crystal & symmetry & system & theory & remark & result \\
\hline
BaMgAsO$_4$F & C2/c & - & r²SCAN & doubtful & directional harmonic mean hole mass ⟨1/m$_h$*⟩⁻¹ 2.415 m₀ \\
Zn$_3$GeS$_4$ & Pmm2 & - & r²SCAN & - & directional harmonic mean hole mass ⟨1/m$_h$*⟩⁻¹ 0.796 m₀ \\
YGa3Al2N6 & C222 & - & r²SCAN & doubtful & directional harmonic mean hole mass ⟨1/m$_h$*⟩⁻¹ 2.106 m₀ \\
NaLiZnS2 & P3m1 & -0.75% biaxial strain in the (0001) plane & rSCAN & - & directional harmonic mean hole mass ⟨1/m$_h$*⟩⁻¹ 0.791 m₀; energy difference ΔE with respect to the unstrained lattice 0.851 meV atom⁻¹; direction-averaged in-plane stress σ$_{ip}$ (positive for tension) -0.929 GPa \\
C$_4$H$_5$NO$_4$S & P-1 & +2% equibiaxial strain in (100), other strain components zero & rVV10 & - & directional harmonic mean hole mass ⟨1/m$_h$*⟩⁻¹ 4.258 m₀; energy difference ΔE with respect to the unstrained lattice 0.674 meV atom⁻¹; direction-averaged in-plane stress σ$_{ip}$ (positive for tension) 0.499 GPa \\
C$_4$H$_6$N$_6$S$_3$ & C2/c & - & rVV10 & - & directional harmonic mean hole mass ⟨1/m$_h$*⟩⁻¹ 1.936 m₀ \\
Zn$_2$Sn$_2$GeO$_8$ & C2/m & - & mBJ & doubtful & directional harmonic mean hole mass ⟨1/m$_h$*⟩⁻¹ 3.024 m₀ \\
CsLiZrF$_6$ & P312 & (0001) in-plane biaxial strain of +1.5% & r²SCAN & - & directional harmonic mean hole mass ⟨1/m$_h$*⟩⁻¹ 2.598 m₀; energy difference ΔE with respect to the unstrained lattice 0.989 meV atom⁻¹; direction-averaged in-plane stress σ$_{ip}$ (positive for tension) 0.768 GPa \\
CH$_3$F & P2$_1$/c & - & TASK & doubtful & directional harmonic mean hole mass ⟨1/m$_h$*⟩⁻¹ 3.197 m₀ \\
β-oxygen (O) & - & +2% equibiaxial strain in (0001), other strain components zero & r²SCAN+D3(BJ) & doubtful: two programs disagree under rVV10 & directional harmonic mean hole mass ⟨1/m$_h$*⟩⁻¹ 4.977 m₀ \\
ScIn$_3$S$_6$ & R-3 & (10-10) in-plane biaxial strain of +0.5% & PBEsol & doubtful & directional harmonic mean hole mass ⟨1/m$_h$*⟩⁻¹ 0.864 m₀ \\
BaB$_2$GeO$_6$ & R-3 & - & PBEsol & doubtful & directional harmonic mean hole mass ⟨1/m$_h$*⟩⁻¹ 2.311 m₀ \\
MgCu$_2$SiS$_2$Se$_2$ & C2 & - & MS0 & - & directional harmonic mean hole mass ⟨1/m$_h$*⟩⁻¹ 0.628 m₀ \\
brannerite-type ZnV2O6 & C2/m & -3% biaxial strain in the (010) plane & r²SCAN & - & directional harmonic mean hole mass ⟨1/m$_h$*⟩⁻¹ 1.200 m₀; energy difference ΔE with respect to the unstrained lattice 9.953 meV atom⁻¹; direction-averaged in-plane stress σ$_{ip}$ (positive for tension) -5.113 GPa \\
tetragonal Ag2BeSiTe4 & I-42m, No. 121 & - & r²SCAN & - & directional harmonic mean hole mass ⟨1/m$_h$*⟩⁻¹ 0.210 m₀ \\
Au6CsFrSe4 & C2/m, No. 12 & +0.8% biaxial strain in the (010) plane & r²SCAN & doubtful: it relaxed to a cell whose proportions differ from the given one's by over 8% & directional harmonic mean hole mass ⟨1/m$_h$*⟩⁻¹ 0.615 m₀; energy difference ΔE with respect to the unstrained lattice 0.158 meV atom⁻¹; direction-averaged in-plane stress σ$_{ip}$ (positive for tension) 0.129 GPa \\